First-principles data

TiCdBi$_{2}$O$_{6}$ in R3 by HSE (remark: with spin-orbit coupling) → energy relative to competing phases 45 meV per atom
Bi$_{3}$CuLa$_{5}$ in P6$_{3}$/mcm by r²SCAN (remark: with spin-orbit coupling) → energy relative to competing phases 43 meV per atom